Simulation summary

At the rev-vdW-DF2 level, atomic H coadsorbed with a pre-existing PF3 adlayer (1.9 nm⁻²) on Al-terminated RuAl(100) (slab area 1.07 × 10⁻¹⁴ cm² per cell) shows a minimum adsorbate–surface H–Ru distance of 1.66 angstrom.